Simulation summary

Sc2Ge2Se3S2 (space group P-3m1, #164) by rev-vdW-DF2 → energy of mixing from Sc2Ge2Se5 and Sc2Ge2S5 in the P-3m1 structure 14.99 meV/atom